DFT results

(110) Ti4CN3 surface (P4/mmm), 4.3 Å slab by LDA → work function 3.2 eV
(010) ordered Mg0.25Zn0.75O surface (Cm), 8.1 Å slab by vdW-DF-cx (remark: doubtful: it includes the strain energy of another functional's geometry) → surface energy 1.5 J/m²
ordered Si3.5Ge1.5C2 (R3m), P_C (site 4 of 4), x_P = 8.33% by GGA-PBE → lattice constant a 3.395 Å, lattice constant c 62.15 Å, mean distance from the doped site to its 4 nearest neighbours 2.303 Å, change in volume per atom 4.279 %
α-PbO2-type TiO2, Ga_Ti, x_Ga = 12.5% by r²SCAN → lattice constant a 4.535 Å, lattice constant b 5.528 Å, lattice constant c 4.924 Å, mean distance from the doped site to its 6 nearest neighbours 1.988 Å, change in volume per atom 0.202 %
zinc-blende CuCl (F-43m), (110) surface, 7.5 Å film by GGA-PBEsol → electron affinity 3.9 eV
(100) In2BAs3 surface (Imm2), 7.8 Å slab by r²SCAN → electron affinity 4.2 eV
MoFeAl6 (C2/m), (010) surface, 5.5 Å film by GGA-PBEsol (remark: doubtful) → surface energy 1.9 J/m²
Li18Si3Ge5 (P3m1) by PET-OMat-S (machine-learned potential) → transverse speed of sound in a polycrystal 3.389 km/s, elastic Debye temperature 448.2 K